{"compound": "diffusion of the pair of substitutional O and a vacancy on N sites along the Σ13 (31-40) twin boundary in WC-type TaN", "method": "RPBE", "remark": "not checked against measurements", "migration barrier (along [0001]) [eV]": 4.30, "migration barrier (along [5-720]) [eV]": 5.45, "migration barrier in the easiest direction minus the bulk's [eV]": 0.78, "migration barrier in the easiest direction minus the bulk's, plus the segregation energy [eV]": -2.82}
{"compound": "Rh", "space_group": "Fm-3m", "system": "Bi migration by the vacancy mechanism, on Rh's site, paired with a vacancy of Rh", "method": "PBEsol on r2SCAN geometries", "remark": "not checked against measurements", "migration barrier (in all three dimensions) [eV]": 2.14, "top of the highest hop in which the guest moves (above the lowest guest-vacancy pair) [eV]": 0.76, "solute-vacancy binding energy (positive if they attract) [eV]": 0.73}
{"compound": "cubic ruthenium aluminide (RuAl)", "space_group": "Pm-3m, No. 221", "system": "vacancy-mediated migration of potassium, Al-site substitutional–vacancy pair, vacancy also on the Al site", "method": "PBEsol on r2SCAN geometries", "remark": "not checked against measurements; a structure wasn't relaxed in its final electronic state; a lower path may be missing; activation energies built on it missed their lab check", "migration barrier (in all three dimensions) [eV]": 3.42, "top of the highest hop in which the guest moves (above the lowest guest-vacancy pair) [eV]": 3.42}
{"compound": "diffusion of the pair of substitutional Cu and a vacancy on Al sites along the coincidence interface of Al3Sc(111) with Ti-terminated TiN(111)", "system": "1:4 surface unit cells, twist angle 0°, in-plane strain in TiN of -3.4% and -3.4%", "method": "DFT (PBEsol)", "remark": "the same calculation in r2SCAN missed its lab check; an idealized interface", "migration barrier (along [10-1]) [eV]": 1.15, "migration barrier (along [-12-1]) [eV]": 1.15, "migration barrier in the easiest direction minus the bulk's [eV]": -0.01, "migration barrier in the easiest direction minus the bulk's, plus the segregation energy [eV]": 0.47}
{"compound": "diffusion of the pair of substitutional Si and a vacancy on Al sites along the coincidence interface of Al3Sc(111) with O-terminated α-quartz SiO2(0001)", "system": "3:4 surface unit cells, twist angle 30°, in-plane strain in SiO₂ of 1.7% and 1.7%", "method": "RPBE", "remark": "the same calculation in r2SCAN missed its lab check; an idealized interface; a lower structure may exist", "migration barrier (along [10-1]) [eV]": 2.13, "migration barrier (along [-12-1]) [eV]": 2.13, "migration barrier in the easiest direction minus the bulk's [eV]": 1.14, "migration barrier in the easiest direction minus the bulk's, plus the segregation energy [eV]": -0.99}
{"compound": "hexagonal Ta₅N₆", "space_group": "P6₃/mcm, No. 193", "system": "Zrᵢ diffusion", "method": "optB86b-vdW on r2SCAN geometries", "remark": "not checked against measurements; a lower path may be missing; may be a little too low, as the path may rely on the cell's periodic images", "migration barrier (along [001]) [eV]": 6.60, "upper bound on the migration barrier (in all three dimensions) [eV]": 7.09, "solution energy at the highest saddle (against bulk Zr) [eV]": 6.30, "migration barrier as a true interstitial, never resting on a host atom's site [eV]": 15.31}
{"compound": "tetragonal titanium trialuminide (TiAl₃)", "space_group": "I4/mmm, No. 139", "system": "vacancy-mediated migration of rhodium, begun from Rh on an Al site and an Al vacancy, lowest pair configuration with Rh relocated to an Ti site", "method": "PBEsol on r2SCAN geometries", "remark": "not checked against measurements; activation energies built on it missed their lab check", "migration barrier (within the (001) plane) [eV]": 1.38, "upper bound on the migration barrier (in all three dimensions) [eV]": 1.99, "top of the highest hop in which the guest moves (above the lowest guest-vacancy pair) [eV]": 1.38}
{"compound": "OsAl", "space_group": "Pm-3m", "system": "Si migration by the vacancy mechanism, on Al's site, paired with a vacancy of Al", "method": "DFT (r2SCAN)", "remark": "not checked against measurements; an upper bound; activation energies built on it missed their lab check", "migration barrier (in all three dimensions) [eV]": 3.89, "top of the highest hop in which the guest moves (above the lowest guest-vacancy pair) [eV]": 3.38}
{"compound": "diffusion of the pair of substitutional S and a vacancy on Al sites along the Σ3 (112)[1-10] symmetric tilt grain boundary in CsCl-type IrAl", "method": "DFT (PBEsol)", "remark": "not checked against measurements", "migration barrier (along [1-10]) [eV]": 2.91, "migration barrier (along [11-1]) [eV]": 3.65, "migration barrier in the easiest direction minus the bulk's [eV]": 0.78, "migration barrier in the easiest direction minus the bulk's, plus the segregation energy [eV]": -0.08}
{"compound": "diffusion of the pair of substitutional B and a vacancy on Si sites along the (103)[010] symmetric tilt grain boundary in C11b WSi2", "method": "DFT (r2SCAN)", "remark": "not checked against measurements", "migration barrier (along [010]) [eV]": 1.62, "migration barrier (along [-301]) [eV]": 2.53, "migration barrier in the easiest direction minus the bulk's [eV]": 0.92, "migration barrier in the easiest direction minus the bulk's, plus the segregation energy [eV]": -1.11}
{"compound": "diffusion of the pair of substitutional Ag and a vacancy on Al sites in bulk L12 Al3Sc", "method": "DFT (PBEsol)", "remark": "not checked against measurements", "migration barrier [eV]": 1.14}
{"compound": "diffusion of the interstitial O along the coincidence interface of RhAl(110) with O-terminated α-quartz SiO2(0001)", "system": "10:6 surface unit cells, twist angle 0°, in-plane strain in SiO₂ of 0.9% and -1.1%", "method": "DFT (PBEsol)", "remark": "the same calculation in r2SCAN missed its lab check; an idealized interface; metastable, as the host can rebuild around the defect; some host atoms leave their sites in the lowest form", "migration barrier (along [001]) [eV]": 1.39, "migration barrier (along [1-10]) [eV]": 1.16, "migration barrier in the easiest direction minus the bulk's [eV]": 0.90, "migration barrier in the easiest direction minus the bulk's, plus the segregation energy [eV]": -1.68}